Calculated properties

With r2SCAN meta-GGA, we obtain for an extra Ru atom in amorphous MgAl2O4 (charge +4, mean over cells' lowest sites) (remark: this method missed its lab check; a learned potential made the glass) a first-neighbour distance of the Ru atom of 1.96 Å.